First-principles data

PBE predicts that CdZnO2 (P3m1) has an atomic volume of 14.5 Å^3/atom. PBEsol predicts that AlAs (+1.5% biaxial strain in the (001) plane) has a static dielectric constant of 11.7. Measurements on unstrained AlAs (zincblende, F-43m) find a static permittivity of 10.1 (300 K).